DFT results

[MACE-MPA-0 (machine-learned potential)] ScBN2 in P4/mmm, No. 123: volume per atom = 9 Å³/atom
[DFT-PBEsol] Pb2Cd2SnTe5 in R3m, +0.75% biaxial strain in the (0001) plane: volume per atom = 30 Å³/atom
[DFT-PBE] Sr2IrVO6 in I4/m: volume per atom = 12 Å³/atom
[PET-OMAD-S (machine-learned potential)] SnSiO4 in Cmmm, No. 65: volume per atom = 10 Å³/atom